Computed values

Within GGA-PBEsol, NiCoAl4 in P3m1 is found to have a volume of 13.4 Å³ per atom.
tetragonal La3Zn2N3P2 in I4/mmm was studied in HISS, where its volume equals 16.9 Å³ per atom.
Within r²SCAN, CdMg7S6Se2 in P3m1 is found to have a volume of 23.8 Å³ per atom.
cubic NiAl2 in Fm-3m was studied in LDA, where its volume equals 14.3 Å³ per atom.
Within PET-MAD-S 1.6 (machine-learned potential), cubic ZrCu3S4 in P-43m ((001) plane strained biaxially by -1%) is found to have a volume of 21.0 Å³ per atom.
tetragonal ZrAgSi in I4/mmm was studied in MACE-MPA-0 (machine-learned potential), where its volume equals 17.9 Å³ per atom.
Within r²SCAN, Au5Zn3 in P4/mmm (at 5 GPa) is found to have a volume of 15.6 Å³ per atom.
Within r²SCAN, rhombohedral TiTa5Ge3 in R3 ((0001) plane strained biaxially by -0.8%) is found to have a volume of 17.8 Å³ per atom.
Within HSE, trigonal SrMnTeO6 in P312 is found to have a volume of 13.4 Å³ per atom.
orthorhombic SrCoRh4P2 in Immm was studied in PET-OMat-S (machine-learned potential), where its volume equals 15.4 Å³ per atom.
Within rev-vdW-DF2, monoclinic TaPdTe4 in Cm ((100) plane strained biaxially by -0.5%) is found to have a volume of 26.0 Å³ per atom.
Within GGA-PBEsol, tetragonal TiNi2Si3 in I4/mmm is found to have a volume of 13.2 Å³ per atom.